Calculated properties

Task: estimate the r2SCAN with HSE06 band edges result for a vacancy on the N sublattice (V_N) in zinc-blende gallium nitride (at the allowed chemical potentials that minimize its formation energy).
Answer: defect formation enthalpy with the Fermi energy at midgap 1.49 eV

Task: estimate the r2SCAN with HSE06 band edges result for Si on P's site in hexagonal Li3P (space group P63/mmc) (in the growth that favours it most).
Answer: defect formation enthalpy with the Fermi energy at midgap 0.93 eV